1. CH4 adsorbed on bare NiAl(110), coverage 1.08 per nm², intact: rev-vdW-DF2 (remark: the same calculation in r2SCAN+rVV10 missed its lab check) adsorption energy (negative if bound) -0.11 eV
2. gas-phase dissociation InMePh → InPh + CH3: CCSD(T)//ωB97X-D3(BJ) (remark: not checked against measurements) D_0 1.02 eV
3. single gas-phase pair of neutral H and Ar atoms, lowest-energy state found, with respect to the isolated atoms: scalar-relativistic MP2 (remark: not checked against measurements) interaction energy at a separation of 1.2 Å 3.859 eV, interaction energy at a separation of 1.3 Å 2.954 eV, interaction energy at a separation of 1.4 Å 2.270 eV, interaction energy at a separation of 1.5 Å 1.743 eV, interaction energy at a separation of 1.6 Å 1.336 eV, interaction energy at a separation of 1.8 Å 0.773 eV
4. reaction Al(CH3CH(CH2)CH3)3I* → Al(CH3CH(CH2)CH3)2I* + CH3CH(CH2)CH3* on Al-terminated θ-CuAl2(001): harmonic transition-state theory on RPBE//rev-vdW-DF2 (remark: only an estimate, as no saddle converged) log10 of the forward rate constant in s⁻¹ at 200 °C 10.8, log10 of the forward rate constant in s⁻¹ at 300 °C 11.2, log10 of the forward rate constant in s⁻¹ at 400 °C 11.5, log10 of the reverse rate constant in s⁻¹ at 300 °C, per site at unit coverages 6.1
5. amorphous Si3N4 with 4.3 NH2 and 4.3 NH per nm², reaction Mo(MeCp)(CO)2(NO) → Mo(MeCp)(CO)(NO)* + CO (Mo(MeCp)(CO)2(NO) = dicarbonyl(methylcyclopentadienyl)(nitrosyl)molybdenum) at a full inhibitor layer of acetic acid (bound by AcOH + NH2* → C2H3O2* + NH3; 4.3 per nm²), 1.16 nm² cell: rev-vdW-DF2//r2SCAN+rVV10 (remark: not checked against measurements; its edge-sharing tetrahedra may be unusually reactive; one patch of a glass that a learned potential made; the slab has a lower form) energy change of reaction from isolated reactants to adsorbed products 1.36 eV, E(separated products) − E(separated reactants) 1.54 eV
6. manganese atom in place of aluminum at the Σ5 [001](310) symmetric tilt grain boundary in L12 Al₃Sc, one segregated atom for every 1.06 nm² of boundary: DFT (r2SCAN) (remark: not checked against measurements) min E_seg vs. substitutional solute in bulk Al₃Sc (E_seg < 0: segregation favored) -1.12 eV
7. an adlayer of atomic O on Si-terminated hexagonal MoSi2(10-11), 1.07 nm² cell: RPBE//rev-vdW-DF2 (remark: not checked against measurements; the surface itself rearranges; may be far too high, as forms that rebuild the surface were set aside) average formation energy per adsorbed species at 23.4 per square nanometre, relative to O₂ in the gas phase -2.98 eV
8. Al2Me6 adsorbed on bare Cu(111), coverage 1.14 × 10¹⁴ cm⁻², molecular state: vdW-DF2 (remark: the same calculation in r2SCAN+rVV10 missed its lab check) adsorption energy (negative if bound) -0.51 eV
9. a-Ta₂O₅ (4.7 OH/nm²), reaction O-[C3H9Si]* + Hf(NMe2)4 → O-Hf(NMe2)3* + [C3H9Si]NMe2 (Hf(NMe2)4 = tetrakis(dimethylamido)hafnium) at a full inhibitor layer of (dimethylamino)trimethylsilane (bound by SiMe3(NMe2) + H* → SiC3H9* + C2H7N; 3.9 per nm²), less one molecule per cell,, 1.27 nm² supercell, gas pressure 10 Pa: transition-state theory on r2SCAN+rVV10 (remark: not checked against measurements; from a constrained structure, not a true saddle; one patch of a glass that a learned potential made; the slab has a lower form; with estimated vibrations) log10 of the net rate per site in s⁻¹ at 150 °C, for this reaction in the absence of competing ones -21.9, log10 of the net rate per site in s⁻¹ at 250 °C, for this reaction in the absence of competing ones -18.8, log10 of the net rate per site in s⁻¹ at 350 °C, for this reaction in the absence of competing ones -16.6
10. Mo on W's site in amorphous W2C, mean over sites: RPBE on r2SCAN geometries (remark: not checked against measurements; a learned potential made the glass) substitutional formation energy referenced to bulk Mo and bulk W -0.29 eV
11. rearranged form of bare monoclinic HfO2(001), after adsorbing 8.5 HF per nm², removal of one surface atom as HfF4(g), 1.05 nm² cell: rev-vdW-DF2//r2SCAN+rVV10 (remark: not checked against measurements; a rebuilt layer, which a real surface needn't reach; an upper bound) minimum removal energy over the sites sampled, any ligands coming from the surface 4.24 eV
12. a-InGaZnO₄, O atom (of a hydroxyl; neighbours Zn at 1.97 Å (which has 4 O), Zn at 2.05 Å (5 O); H at 0.965 Å; 0.96 Å from the defect) at interstitial H (charge -1; as a hydroxyl; nearest metals Zn at 2.3 Å, Zn at 2.5 Å, Ga at 2.6 Å, Zn at 2.6 Å and Ga at 2.7 Å): DFT (r2SCAN) (remark: not checked against measurements; a learned potential made the glass; metals trap two of the electrons, and in HSE06 such forms are almost never as stable as charge +1; without the cell's charged background, about 0.2 eV higher per unit of positive charge; with the core hole its sign may differ) O 1s XPS binding energy shift (initial-state approximation) referenced to the mean of all O sites in the defect-free film -0.27 eV, initial-state oxygen 1s core-electron binding energy minus that of the same atom without the defect 0.46 eV
13. polar Pca2₁ Hf₀.₅Zr₀.₅O₂ containing Ca on 3.12% of cation sites together with compensating O-site vacancies on 1.56% of O sites, film orientation (001), biaxial strain 0%, one Zr₁₆Hf₁₅CaO₆₃ SQS, switching path: uniform, polar ↔ spacer layer swap: DFT (PBEsol) (remark: the same calculation in r2SCAN+rVV10 missed its lab check; real films switch at far lower fields) intrinsic Ec from the steepest slope of the path (forward) 10.4 MV/cm, backward intrinsic coercive field (maximum-slope estimate from the switching path) 9.7 MV/cm
14. amorphous HfO₂ film on amorphous SiO₂, O atom (bonded to 3 Hf at 2.02 to 2.40 Å; 3.8 Å from the defect's centre; 4.3 Å into the amorphous HfO2 from the interface) at a regular Hf atom (as a self-trapping site) (charge -1; spin moment 1 μB; 2.0 Å into the amorphous HfO2 from the interface) in a stack: HSE06 ΔSCF (remark: atoms' shifts narrowly missed their lab check; one small model of the interface; the mean of any spin-split line; includes a wider rearrangement of the stack) ΔBE(O 1s) vs. the interior mean of defect-free amorphous HfO₂ -0.74 eV
15. aqueous-phase rupture of the Si–O linkage in Si(OH)₃-OSi(OH)₃, a cluster mimicking SiO₂, by HF₂⁻ in the presence of NH₄⁺, with 3 extra water molecules treated explicitly, 1 mol L⁻¹ preassembled etchant, via an associative pathway: LC-ωPBE-D3(BJ)/SMD//B3LYP-D4 (remark: this method missed its lab check) effective activation Gibbs energy at 25 °C (maximum rise above the lowest preceding minimum, reactants included) 43.4 kJ mol⁻¹, log10 of the Eyring rate constant per bond (s⁻¹) at 25 °C and 1 M preassociated etchant 5.2
16. gas-phase ion-pair formation e⁻ + AlMe2(AsH3) → AlMe2⁻ + AsH3⁺ + e⁻: CCSD(T)//ωB97X-D3(BJ) (remark: not checked against measurements) thermochemical threshold Eth(0 K) 8.99 eV